{"formula": "wurtzite GaN", "sg": "P63mc", "case": "In on Ga's site next to interstitial N, net spin 1 μB at charge +2 and 2 μB at charge +1", "xc": "HISS", "remark": "the pair isn't bound at some charges", "mass-weighted displacement ΔQ between the charge states (+2/+1) [amu^½ Å]": 2.50, "largest displacement of an atom between the charge states (+2/+1) [Å]": 0.19}
{"formula": "β-Si3N4(10-10) with 4.5 NH2 and 4.5 NH per nm²", "case": "N atom (bonded to 2 C and Hf; one of 4 alike) of intact adsorbed Hf(NMe2)4, coverage 0.76 per nm²", "xc": "r²SCAN ΔSCF on r²SCAN+rVV10 geometries", "remark": "not checked against measurements", "core-level N 1s binding-energy shift (relative to N bonded to 2 C and Hf in gaseous Hf(NMe2)4) [eV]": -2.09, "initial-state part of the N 1s shift (relative to N bonded to 2 C and Hf in gaseous Hf(NMe2)4) [eV]": -1.33, "final-state (screening) part of the N 1s shift (relative to N bonded to 2 C and Hf in gaseous Hf(NMe2)4) [eV]": -0.76}
{"formula": "diffusion of the interstitial N along the coincidence interface of NiAl(110) with two sheets of graphene", "case": "coincidence lattice of 9:20 surface meshes, azimuthal rotation 30°, graphene strained by 0.8% and -1.2%", "xc": "r²SCAN+rVV10", "remark": "the same calculation in r2SCAN missed its lab check; an idealized interface", "segregation energy from the same defect in bulk NiAl (negative if bound) [eV]": -1.82}
{"formula": "CHC* + O* → C2* + OH* on Rh(100)", "xc": "RPBE//rev-vdW-DF2", "remark": "not checked against measurements", "reaction energy (each species adsorbed separately) [eV]": 0.73}
{"formula": "bare (0001) face of alpha-phase Al2O3", "case": "reaction AlCl3* + PEt3(g) → AlCl3(PEt3)* at a top Al atom (originally bonded to 3 O), 1.37 nm^2 surface supercell", "xc": "r²SCAN+rVV10", "remark": "not checked against measurements; a state may be metastable", "reaction energy of the ligand's uptake [eV]": 0.95}
{"formula": "monoclinic HfO2", "sg": "P21/c", "case": "interstitial Cu, charge +1, no free-carrier scattering, 1e20 defects/cm³, averaged over directions", "xc": "PBEsol (partly with r²SCAN force constants) + T-matrix and Boltzmann transport", "remark": "the same calculation in r2SCAN missed its lab check on dopants that give free carriers; the defect's scattering is probably a little low; the host's anharmonic force constants fit less well than usual", "reduction of the lattice thermal conductivity at 300 K [%]": 13, "added thermal resistivity at 300 K [m K/kW]": 12}
{"formula": "bulk solid phase of LaCl3", "sg": "P63/m", "case": "etch reaction LaCl3(s) + 2 CH3OH(g) → LaCl(OCH3)2(g) + 2 HCl(g)", "xc": "HSE06-D3(BJ)//r²SCAN+rVV10", "remark": "only r2SCAN+rVV10 has a lab check's verdict", "overall reaction energy per atom removed [eV]": 4.75}
{"formula": "bulk SnF4", "sg": "I4/mmm", "case": "etch reaction SnF4(s) + 2 CO(g) → SnF4(CO)2(g)", "xc": "RPBE//r²SCAN+rVV10", "remark": "only r2SCAN+rVV10 has a lab check's verdict", "overall reaction energy per atom removed [eV]": 0.20}
{"formula": "aqueous conversion of [Te(HO2)(OH)3] (seesaw, singlet, ligand bound by 1 O, protonated at O) to [Te(HO2)(OH)3(H2O)] (square pyramidal, singlet, ligand bound by 1 O, protonated at O)", "case": "balanced by liquid water; ligand, in any protonation state: peroxide", "xc": "r²SCAN-D4/SMD//B3LYP-D4 with no outer waters", "remark": "not checked against measurements", "standard Gibbs energy change at 25 °C [kJ/mol]": 6.3}
{"formula": "clean Cu(111) surface", "case": "C atom (bonded to 2 H, N and C) of intact adsorbed (3-aminopropyl)triethoxysilane, 0.67 nm⁻² coverage", "xc": "r²SCAN+rVV10", "bond length C-H [Å]": 1.10, "bond length C-N [Å]": 1.48, "bond length C-C [Å]": 1.51, "height above the adsorbate-free surface's top heavy atom [Å]": 3.0}
{"formula": "Pt(PF3)3 + CH3CH2I → Pt(C2H5)I(PF3)3 (gas phase, oxidative addition)", "xc": "ωB97X-D3(BJ)", "remark": "the path may end in a higher isomer of the product", "reaction entropy at 298 K and 1 bar [J/(mol K)]": -189.4, "zero-point contribution to the reaction enthalpy [kJ/mol]": 5.5}
{"formula": "zinc blende AlN with Sr on 4.17% of the cation sites and Hf on 4.17% of the cation sites", "case": "stress-free, one quasi-random Al44Sr2Hf2N48 cell", "xc": "r2SCAN", "remark": "not checked against measurements", "lattice constant a [Å]": 4.441}
{"formula": "amorphous phase of In-Ga-Zn-O with 2:3:1 cation stoichiometry", "case": "O atom (of those within 4 Å) whose 1s level changes most at an O vacancy (charge 0)", "xc": "LAK with a full core hole on r²SCAN geometries", "remark": "such values missed their lab check; a learned potential made the glass; some sites may ionize in a larger cell; some sites include a lasting rearrangement of the glass", "scatter (1σ) of the shift of the centroid of the O K-edge absorption (over 32 sites) [eV]": 0.28, "shift of the centroid of the O K-edge absorption (relative to the same atom without the defect, mean over the 6 sites where it's bonded to 2 In and 1 Ga) [eV]": -0.01, "shift of the centroid of the O K-edge absorption (relative to the same atom without the defect, mean over the 3 sites where it's bonded to 2 In, 1 Ga and 1 Zn) [eV]": 0.07, "shift of the centroid of the O K-edge absorption (relative to the same atom without the defect, mean over the 3 sites where it's bonded to 3 In and 1 Zn) [eV]": -0.04, "shift of the centroid of the O K-edge absorption (relative to the same atom without the defect, mean over the 5 sites where it's bonded to 1 In and 2 Ga) [eV]": -0.05, "shift of the centroid of the O K-edge absorption (relative to the same atom without the defect, mean over the 4 sites where it's bonded to 1 In, 1 Ga and 1 Zn) [eV]": -0.09}
{"formula": "In-Ga-O in the amorphous phase (In:Ga at. ratio 2:1)", "case": "In atom (bonded to 5 O at 2.06 to 2.25 Å), quenched sample no. 6, free of defects", "xc": "r²SCAN with semicore states", "remark": "such values missed their lab check, which had only other elements; a learned potential made the glass", "quadrupole coupling C_Q of ¹¹⁵In [MHz]": 184}
{"formula": "IrSi", "sg": "Pnma", "case": "Re in solid solution, Δμ_i ≤ 0 and vacancy E_f ≥ 0 as the only bounds on the rich limits, no limits from other compounds", "xc": "PBEsol on r²SCAN geometries", "remark": "not checked against measurements", "equilibrium activation energy of diffusion as an interstitial, from its most stable site (Ir-rich) [eV]": 3.80, "equilibrium activation energy of diffusion as an interstitial, from its most stable site (Si-rich) [eV]": 5.26}
{"formula": "ordered ZnSe0.25S0.75", "sg": "P-43m", "case": "Bi substituting for Se (Bi(Se)), ordered alloy", "xc": "DD-RSH-CAM", "remark": "spin-orbit coupling matters here, and is left out; this method missed its lab check", "transition level above valence band (+2/+1) [eV]": 0.71, "transition level below conduction band (+2/+1) [eV]": 3.00, "transition level above valence band (+1/0) [eV]": 1.39, "transition level below conduction band (+1/0) [eV]": 2.32, "transition level above valence band (0/-1) [eV]": 1.94, "transition level below conduction band (0/-1) [eV]": 1.77}
{"formula": "clean Pt(111) surface", "case": "surface Pt atom (bonded to 9 Pt, and to Cl of the adsorbate; 0.1 Å above the adsorbate-free surface's top heavy atom) beside reacted ClF3 (split into ClF (on Pt) and 2 × F (on Pt)), 0.94 nm⁻² coverage", "xc": "PBEsol ΔSCF on r²SCAN+rVV10 geometries", "remark": "its lab check passed, but had no case like this; other products may be lower", "core-level Pt 4f7/2 binding energy (from the Fermi level, calibrated to one measured line) [eV]": 71.19, "core-level Pt 4f7/2 binding-energy shift (relative to the substrate's own line) [eV]": 0.13}
{"formula": "otherwise H-covered Si(110)", "case": "band of the antisymmetric B-H stretch of BH2 bonded to two Ge (one mode per cell) at the reacting site after the step B2H6(g) → BH3* + BH3(g) (at two bonded surface atoms (bare Ge and bare Ge)), 1.3 nm² cell", "xc": "r²SCAN+rVV10", "remark": "the product may have lower forms", "mean length of the stretching bonds [Å]": 1.192, "Cartesian force constant between the bond's two atoms (along the bond) [eV/Å²]": 22.0}
{"formula": "the reaction ZrCpCl3* → Zr(cyclo[CCHCHCHCH])Cl3* + H* on Si-terminated ZrSi2(021) (axes c < a < b)", "xc": "optB88-vdW//rev-vdW-DF2", "remark": "the same calculation in rev-vdW-DF2 missed its lab check; the barrier may be too low, as DFT didn't follow the whole path", "activation barrier from the adsorbed reactant [eV]": 1.25, "energy of the transition state relative to the gas-phase reactant [eV]": -0.34}
{"formula": "Al substituting for Ni at the coincidence interface of NiAl(110) with N-terminated wurtzite AlN(000-1)", "case": "one antisite in an interface area of 0.93 nm², surface-cell ratio 8:11, relative rotation 12.4°, mismatch accommodated in AlN (3.7%, -2.7%)", "xc": "r2SCAN", "remark": "not checked against measurements; an idealized interface, with no sites tried inside the AlN", "segregation energy from a substitutional site in bulk NiAl (negative if bound) (most stable site) [eV]": -2.23}
{"formula": "second transition state in the aqueous cleavage of the Si-O bond of Si(OH)3-OSi(NH2)3 (a cluster model of silicon oxynitride) by water (helped by H3PO4)", "case": "3 further explicit waters, etchant at 1 mol/L, associative path; at this point: 2 H transfers", "xc": "B3LYP-D4/C-PCM", "Si-O distance (bond to the leaving group) [Å]": 1.907, "magnitude of the imaginary frequency [cm-1]": 523}
{"formula": "amorphous phase of In-Ga-Zn-O with 3:1:2 cation stoichiometry", "case": "O atom (bonded to 1 In, 1 Ga and 1 Zn; 3.28 Å from the defect) at interstitial H (charge -1; as H on metal; nearest metals Zn at 1.6 Å, Zn at 1.8 Å, Zn at 3.0 Å, Zn at 3.6 Å and Ga at 3.7 Å)", "xc": "LAK on r²SCAN geometries", "remark": "such values missed their lab check; a learned potential made the glass; usually not the lowest form at this charge; includes a lasting rearrangement of the glass", "quadrupole coupling C_Q of ¹⁷O [MHz]": 4.76}
{"formula": "In-Ga-O in the amorphous phase (In:Ga at. ratio 1:5)", "case": "O atom (bonded to 2 In and 1 Ga at 1.93 to 2.13 Å), quenched sample no. 7, free of defects", "xc": "LAK on r²SCAN geometries", "remark": "such values missed their lab check; a learned potential made the glass; the sign means little, as η is near 1", "quadrupole coupling C_Q of ¹⁷O [MHz]": -4.85}
{"formula": "amorphous In-Ga-Zn oxide (In:Ga:Zn = 4:1:1)", "case": "O atom (bonded to 3 In and 1 Ga; to 2 In and 1 Ga without the defect; 3.50 Å from the defect) at an O vacancy (charge 0; the missing O was bonded to 4 In; nearest metals In at 1.8 Å, In at 2.1 Å, In at 2.2 Å, In at 2.8 Å and In at 3.5 Å)", "xc": "r2SCAN", "remark": "such values missed their lab check; a learned potential made the glass; includes a lasting rearrangement of the glass", "quadrupole coupling C_Q of ¹⁷O [MHz]": 1.04, "field-gradient asymmetry η": 0.86}